{"compound": "cubic BaTe(100)/rhombohedral SrZrN₂(101̄4) heterointerface", "method": "r²SCAN+rVV10 with HSE06 band edges", "E_v(film) - E_v(substrate) [eV]": -0.373, "E_c(film) - E_c(substrate) [eV]": 0.524}
{"compound": "orthorhombic Ti₂NbC₃", "space_group": "Pnma", "method": "r²SCAN", "modulus of rigidity (G) [GPa]": 210, "E-modulus [GPa]": 505}